{"compound": "TlAlGeSiO6", "space_group": "I41/a", "system": "(100) surface", "method": "r²SCAN", "surface energy [J/m²]": 0.99}
{"compound": "NaLiPbSnBi6", "space_group": "R3m", "method": "a learned potential, on a structure that the potential relaxed and DFT didn't", "MLIP-relaxed volume (no DFT relaxation) [Å³ per atom]": 31.18, "ΔEf with both energy and relaxation from an ML potential instead of DFT [eV per atom]": -0.113, "machine-learned force field energy above the hull of competing phases (MLFF-optimised geometry, not optimised by DFT) [meV atom⁻¹]": 51}
{"compound": "Au3Cr11O18", "space_group": "P-1", "method": "r2SCAN+U", "density [g/cc]": 7.10, "energy relative to the most stable decomposition products [meV atom⁻¹]": 106}
{"compound": "Sr5Bi3O12", "space_group": "P-1", "method": "r²SCAN", "density [g/cc]": 6.75, "energy relative to the most stable decomposition products [meV atom⁻¹]": 8, "cohesive energy of the solid [eV per atom]": 4.64, "total DOS at the Fermi energy [per eV per atom]": 0.14}
{"compound": "CuAl3SiAs4Te", "space_group": "P1", "method": "DD-RSH-CAM with spin-orbit coupling", "calculated minimum direct energy gap less the fundamental gap with the dielectric-dependent range-separated hybrid DD-RSH-CAM [eV]": 0.52}
{"compound": "ordered Ba1.5Sr0.5ScTaO6", "space_group": "P42/mcm", "method": "r²SCAN", "bulk modulus B [GPa]": 164}
{"compound": "AgGaAlP5", "space_group": "I-4", "system": "(103) surface", "method": "r²SCAN", "remark": "may be polar", "surface energy [J/m²]": 0.74}
{"compound": "Mg2Cd2Te3I2", "space_group": "I-4m2", "method": "rev-vdW-DF2", "cell volume per atom [Å³ per atom]": 36.9}